Within r²SCAN, a Ga atom (with a share of the trapped electrons; neighbours O at 1.89, 1.90 and 1.91 Å; nearest metal Ga at 2.43 Å; 1.56 Å from the defect) at an O vacancy (charge 0; the missing O was bonded to 3 Ga; nearest metals Ga at 1.4 Å, Ga at 1.6 Å, Ga at 2.3 Å, Ga at 3.1 Å and Ga at 3.6 Å) in Ga2O3 in the amorphous phase (remark: a learned potential made the glass) is found to have an increase in s-electron count within the atomic sphere relative to the same atom without the defect of 0.10.
the reaction Mo(CH2CHCH2)Cp(CO)2* → Mo(CH2CCH2)Cp(CO)2* + H* on Mo(321) precovered with 1.8 CH2CHCH2 per nm² (slab cell with a surface area of 1.67 nm²) was studied in r²SCAN+rVV10//rev-vdW-DF2 (remark: the same calculation in rev-vdW-DF2 missed its lab check on clean surfaces' barriers; the layer rearranges into a higher form than its reference, and a lower one may exist; the search may have missed a lower arrangement of the layer), where its transition-state energy referenced to the vapour-phase reactant equals -4.79 eV.
SiH2I2(ads) → SiH2I(ads) + I(ads) on NbSi2(10-12) (Si termination, Si precoverage 13.7 nm⁻²) (slab cell with a surface area of 1.53 nm²) was studied in optB88-vdW//rev-vdW-DF2 (remark: the same calculation in rev-vdW-DF2 missed its lab check on clean surfaces' barriers; the layer has a lower arrangement that the search missed; it binds differently on the clean surface), where its ΔETS relative to the clean surface (gas-phase reference for both) equals 0.96 eV.
Within HSE06 + transition-state theory with a kT/h prefactor, Si dangling bond with mixed Ge/O/Si backbonding near the interface of a HfO2/SiO2 stack on Si0.5Ge0.5(001) pseudomorphic to Si (0.4 Å into the Si0.5Ge0.5 from interface 4, the lower (001) face of Si0.5Ge0.5 against SiO2, total charge 0, reaction: Si-H + H′2 → Si-H′ + HH′) (remark: one path at one site in one model; this method missed its lab check) is found to have a log10 of the zero-point-energy-corrected forward reaction frequency in Hz (s⁻¹) at 125 °C of -16.0 and a log10 of the zero-point-energy-corrected forward reaction frequency in Hz (s⁻¹) at 400 °C of -3.9.
In at the coincidence interface of Ru(0001) with O-terminated α-quartz SiO2(0001) (substituting on the most compressed Ru site, one solute atom per 0.82 nm², matched at 13:4 surface cells, rotated by 13.9°, SiO2 strained by -0.9% and -0.9%) was studied in r²SCAN (remark: not checked against measurements; an idealized interface, with no sites tried inside the SiO2), where its energy change on moving the solute from a substitutional site in bulk Ru to the segregation site equals -1.19 eV.
CH3C(CH)NC(ads) → CH3CCH(ads) + CN(ads) on mixed-terminated (Ni/Si) NiSi(111) was studied in harmonic transition-state theory on optB88-vdW//rev-vdW-DF2 (remark: the same calculation in rev-vdW-DF2 missed its lab check on barriers), where its log10 of the backward rate constant in site⁻¹ s⁻¹ at 300 °C and unit coverages equals 2.6.
An O atom (bonded to 3 Si at 1.76 to 1.87 Å; 2.6 Å from the defect's centre; 1.6 Å into the Si0.5Ge0.5 from the interface) at interstitial H (charge +1; 0.4 Å into the amorphous SiO2 from the interface) in a stack of SiO2 on (001)-oriented Si0.5Ge0.5 strained to match the silicon lattice was studied in HSE06 ΔSCF (remark: atoms' shifts narrowly missed their lab check; one small model of the interface; the alloy is an ordered stand-in; includes a wider rearrangement of the stack), where its ΔEB(O 1s) relative to the same atom in the defect-free system equals 2.12 eV.
Within LAK with a full core hole on r²SCAN geometries, an O atom (neighbours Zn at 1.99 Å (which has 4 O), In at 2.16 Å (5 O), In at 2.17 Å (6 O), In at 2.46 Å (3 O); 2.4 Å from the defect) at an O vacancy (charge 0; the missing O was bonded to 3 In and 1 Ga; nearest metals In at 1.4 Å, Ga at 2.1 Å, In at 2.3 Å, In at 2.6 Å and Zn at 3.3 Å) in amorphous In-Ga-Zn-O (In:Ga:Zn = 3:2:1) (1 eV line broadening, absolute energy scale set by the measured peak of ZnO) (remark: such values missed their lab check; a learned potential made the glass; it may ionize in a larger cell) is found to have a X-ray absorption onset E_onset at the O K edge (0.25 Mb criterion) of 531.23 eV, a center of gravity of the O K-edge absorption from 528 to 548 eV of 538.00 eV and an O K-edge absorption peak energy (single peak) of 533.4 eV.
a Si vacancy with added H near the interface of nitrided SiO2 on 4H-SiC(11-20) (2.2 Å into the 4H-SiC from interface 1) was studied in HSE (remark: one site in one model; the passivant doesn't stay bonded at the defect; the defect moves or rebonds away from this site; its depth differs with its charge; this method missed its lab check), where its C-13 A_iso for the atom with the most unpaired spin in the +1 charge state equals 223.3 MHz.
Within HSE, a Fe_i center in 3C-SiC (lowest-energy state along the hop path) (remark: not checked against measurements) is found to have a V_rel (q = +2, EF = VBM) of 5.8 Å3 and a relaxation volume at charge +2, Fermi level at the bottom of the conduction band of 4.9 Å3.
Within r²SCAN ΔSCF on HSE06 geometries, a Si atom (bonded to 1 H at 1.61 Å, 1 Si at 2.31 Å and 3 Ge at 2.36 to 2.62 Å; bonded to the added H; 8.0 Å into the Si0.5Ge0.5 from the other interface) at interstitial H (charge -1; 7.9 Å into the Si0.5Ge0.5 from the interface) in a stack of pseudomorphic Si0.5Ge0.5 on Si(001) (remark: atoms' shifts narrowly missed their lab check; one small model of the interface; the frozen core made Si's shifts 12% too large in test molecules) is found to have a Si 2p binding energy shift referenced to the average in the interior of defect-free Si0.5Ge0.5 of -0.43 eV.
The band of the C-C stretch of CH3 bonded to C (2 modes per cell) at the reacting site after the step O-H* + GaEt3 → O-GaEt2* + C2H6 on OH-covered monoclinic HfO2(-111) (2.3 terminal OH nm⁻², 2.3 bridging OH nm⁻²) (1.3 nm² per periodic cell) was studied in rev-vdW-DF2 (remark: not checked against measurements; the product may have lower forms), where its IR band intensity per simulation cell (electric field along the surface normal) equals 0.1 km/mol.
Within r²SCAN+rVV10, polar orthorhombic (Pca21) Hf0.5Zr0.5O2 with Pr on 6.25% of the cation sites and compensating vacancies on 1.56% of the O sites (stress-free, one quasi-random Hf15Zr15Pr2O63 cell, uniform polarization reversal through the tetragonal structure) (remark: not checked against measurements; the tetragonal structure is distorted) is found to have an activation barrier for ferroelectric switching of 54.8 meV per formula unit, a reaction energy of polarization switching, E_final − E_initial, without dopant rearrangement of 36.7 meV per formula unit and a half of the polarisation reversal 2P_s along the c-axis of 48.0 μC/cm².
Within r²SCAN ΔSCF, a Si atom (bonded to 3 O at 1.65 to 1.70 Å and 1 Si at 2.41 Å; 1.2 Å from the defect's centre; 5.1 Å into the amorphous SiO2 from the electrode's outer plane) at an O vacancy (3.9 Å into the amorphous SiO2 from the electrode's outer plane) in a stack of amorphous SiO2 between TaN(001) electrodes with 4.0 more O per nm² (remark: atoms' shifts narrowly missed their lab check; one small model of the interface; the frozen core made Si's shifts 12% too large in test molecules) is found to have a ΔEB(Si 2p) relative to the same atom in the defect-free system of -0.91 eV.
gaseous Yb(C2H12B2N)2(thf)2 (C2H12B2N has SMILES [BH3-][N+]([BH3-])(C)C) (from the crystal with space group P21/c, 4 formula units per primitive cell) was studied in rev-vdW-DF2 (remark: the crystal's bond lengths may be wrong, to judge by measurements), where its total dipole moment equals 6.02 D, its average length of the Yb–O bonds equals 2.335 Å and its average length of the Yb–B bonds equals 2.737 Å.
an O vacancy with 2 La in place of Hf and Zr beside it near the interface of orthorhombic Hf0.5Zr0.5O2(100) on amorphous Al2O3 (at a depth of 0.0 Å in amorphous Al2O3 from interface 1) was studied in HISS (remark: one site in one model; a lower structure may be missing; a hybrid's energy for a metal is a doubtful reference; not checked against measurements), where its passivation reaction energy (negative if exothermic) exchanging atoms with double hcp La, hcp Hf and hcp Zr (Fermi level at mid-gap of orthorhombic Hf0.5Zr0.5O2) equals 2.93 eV.
Within rev-vdW-DF2, ZnEt2 adsorbed on Cu(100), with half a layer of Cl in fourfold hollows (c(2×2)) (coverage 0.99 per nm², intact) (remark: not checked against measurements) is found to have a binding energy to the surface (negative if bound) of -0.46 eV.
Within RPBE, a Si dangling bond with three Si back-bonds in the near-interface region of Si(001) covered by HfO2 (0.7 Å into the Si from interface 2, the lower (001) face of Si against HfO2, total charge 0, reaction: Si-H + NH3 → Si-NH2 + H2) (remark: one path at one site in one model; an end point may not be fully relaxed; more than one step, with one saddle converged; the products have a lower arrangement; not checked against measurements) is found to have an energy of the transition state relative to the final state of 1.05 eV.
Within PBEsol ΔSCF on r²SCAN+rVV10 geometries, a Hf atom (bonded to 3 N and 5 C, and to Ge of the surface) of intact adsorbed HfCp(NMe2)3 on bare Ge(100), with buckled dimers (p(2×2)) (coverage 0.78 per nm²) (remark: not checked against measurements; partly dissociated, with a bond stretched by over 18%; less sure, as electrons probably drifted into a level that the hole pulls down; less sure for a transition metal in a compound) is found to have a shift in Hf 4f7/2 binding energy from that of Hf bound to 3 N and 5 C in tris(dimethylamido)cyclopentadienylhafnium vapour of 0.74 eV.
EtCOOH adsorbed on bare monoclinic ZrO2(-111) (undissociated, 0.75 molecules/nm²) was studied in ωB97M-V//r²SCAN+rVV10 (remark: at best metastable, as a reacted form is lower in r2SCAN+rVV10; a bond of the surface opens), where its binding energy to the surface (negative if bound) equals -1.98 eV.
The removal of one surface atom as H2O(g) on hydroxylated α-Al2O3(1-102), with 4.1 terminal OH and 4.1 bridging OH per nm², after adsorbing 0.8 HCl per nm² (1.22 nm² slab cell) was studied in rev-vdW-DF2//r²SCAN+rVV10 (remark: not checked against measurements; an upper bound; the starting surface has a lower form), where its energy of removal at the most favourable site found, using surface ligands where any are needed equals 1.67 eV.
interstitial Ni in amorphous Si2N2O (EF = (E_VBM + E_CBM)/2) was studied in r²SCAN (remark: not checked against measurements; a learned potential made the glass), where its charge state with the lowest formation energy equals 0.00 e.
Within r²SCAN+rVV10, Au(111) slab, initially bare, with F surface coverage of 13.7 atoms per square nanometre (0.87 nm² slab cell) (remark: a rebuilt layer, which a real surface needn't reach) is found to have a ⟨q_Bader⟩ before modification, surface Au sites taking up 1 added F of -0.03 e, an average Bader charge on surface Au atoms with 1 added F, after surface modification of 0.25 e, a dbb(Au–Au), mean over intact back bonds, before modification, surface Au bonded to 1 added F of 2.906 Å and a post-modification average Au–Au back-bond distance (unbroken bonds) at surface Au sites with 1 added F of 2.917 Å.
The reaction AsH2* + H* → AsH* + H2(g) (elimination from an adsorbed fragment; the group's H leaves with the other site's H, and its As atom bonds to that site) at two bonded surface atoms (Al-AsH2 and As-H) on otherwise clean AlAs(110) surface (in-plane supercell area 1.36 nm²) was studied in rev-vdW-DF2//r²SCAN+rVV10 (remark: not checked against measurements), where its overall reaction energy, products separated equals 0.33 eV.
the reaction H2O* → OH* + H* on Al/Rh-terminated RhAl(110) precovered with 3.0 AlCl per nm² (1.01 nm² cell) was studied in rev-vdW-DF2 (remark: the search may have missed a lower arrangement of the layer), where its O-H bond length in the transition state (breaking bond) equals 1.37 Å, its magnitude of the TS imaginary frequency with the slab atoms held fixed equals 1068 cm⁻¹, its net Bader charge on the adsorbate in the activated complex equals -0.54 e and its zero-point energy correction to the forward activation energy equals -0.18 eV.
extra O atom at an interstitial site near the SiO2/Si3N4 interface (0.5 Å into the amorphous SiO2 from interface 2, bonded to 2 Si at charge +2, bonded to 2 Si at charge -2, Fermi level at the VBM of amorphous Si3N4, against O2 molecules) was studied in r²SCAN (remark: one site in one model; includes a wider rearrangement of the stack; the defect moves or rebonds away from this site; not converged with the cell's size; not checked against measurements), where its ΔEf, charge state +2 equals 0.04 eV.
polar orthorhombic (Pca21) HfO2 with Gd on 12.5% of the cation sites and compensating vacancies on 3.12% of the O sites ((001) film at -2% biaxial strain, one quasi-random Hf28Gd4O62 cell, uniform polarization reversal with the polar and spacer layers swapping roles) was studied in HSE06 on r²SCAN+rVV10 geometries (remark: not checked against measurements; includes an atom's hop to another site), where its activation barrier for ferroelectric switching equals 53.1 meV per formula unit.
Within HSE06-D3(BJ)//r²SCAN+rVV10, the reaction B(C2H5)3(g) + NH2* → NH(B(C2H5)2)* + C2H6(g) (exchange with a surface group; the two bonds swap partners) at a surface Al atom on otherwise H-covered AlN(0001) surface (H on three top atoms in four, a neighbouring Al bears H, 1.00 nm² cell) (remark: its k-points omit Γ, so the gap may be too wide; the surface rearranged as it relaxed) is found to have a calculated thin-slab band gap with surface states for the starting surface of 5.01 eV, a highest occupied orbital energy E_HOMO of the unreacted slab (vacuum level at zero) of -8.07 eV, an E_LUMO of the slab vs. vacuum (before the step) of -3.06 eV, a calculated energy gap of the thin slab including surface states at the reaction's saddle point of 3.64 eV, a calculated HOMO–LUMO gap of the thin slab after reaction (including surface states, any gaseous by-product removed) of 4.73 eV and a post-reaction HOMO level of the slab relative to E_vac (any gaseous by-product removed) of -7.63 eV.
Within r²SCAN, a Ga atom (bonded to 4 O; 3.06 Å from the defect) at interstitial H (charge -1; as a hydroxyl; nearest metals Zn at 2.2 Å, Zn at 2.5 Å, Ga at 2.5 Å, Ga at 2.7 Å and Ga at 2.7 Å) in non-crystalline Ga-Zn oxide of metal composition Ga:Zn = 2:1 (remark: not checked against measurements; a learned potential made the glass; the structure isn't a minimum in HSE06; metals trap two of the electrons; includes a lasting rearrangement of the glass; without the cell's charged background, about 0.2 eV higher per unit of positive charge; with the core hole its sign may differ) is found to have an initial-state chemical shift of the Ga 1s binding energy from its mean in the defect-free film of -0.25 eV and an initial-state chemical shift of the Ga 1s XPS binding energy from the same atom's defect-free value of 0.04 eV.
Within r²SCAN on HSE06 geometries, a Ga_Ge center in tetragonal GeO2 (q = 0, S = 1/2, approximate Cs symmetry) is found to have a total gallium spin population of -0.01 electrons, a total germanium spin population of -0.04 electrons and a total oxygen spin population of 1.04 electrons.
Within rev-vdW-DF2//r²SCAN+rVV10, the etch step *TaBr4 + *Br → TaBr5(g) (the Ta is an adatom, and takes Br from the terrace) on Ta(110) with 0.8×10¹⁴ Br/cm² on its terrace (1.23 nm² slab cell) (remark: not checked against measurements) is found to have a ΔE_rxn including desorption of the products of 6.40 eV.
Within r²SCAN, a Ga atom (bonded to 4 O; 3.62 Å from the defect) at interstitial H (charge +1; as a hydroxyl; nearest metals Ga at 2.6 Å, Ga at 2.6 Å, In at 2.7 Å, Zn at 2.8 Å and Ga at 2.8 Å) in amorphous In-Ga-Zn-O (In:Ga:Zn = 2:3:1) (remark: such values missed their lab check; a learned potential made the glass; includes a lasting rearrangement of the glass) is found to have a gallium-71 quadrupolar coupling C_Q of 20.4 MHz and a ηQ of 0.54.